DFT results

Mo₃NbS₈ (Pmm2) ((010) in-plane biaxial strain of +2.4%) was studied in GFN1-xTB (tight binding) (remark: doubtful: it relaxed to a cell whose proportions differ from the given one's by over 8%), where its near-Fermi-level density of states (DOS, window half-width ≈ 0.4 eV) equals 0.332 states/eV per atom, its strain energy equals 10.91 meV/atom and its average in-plane stress (σ_xx + σ_yy)/2 (tensile > 0) equals 3.846 GPa.